First-principles data

r2SCAN run on NiTaF6 (Fm-3m) finished: atomic volume = 16.1 Å³ per atom
MACE-MPA-0 (machine-learned potential) run on Ir5Ni (P4/mmm) finished: atomic volume = 13.9 Å³ per atom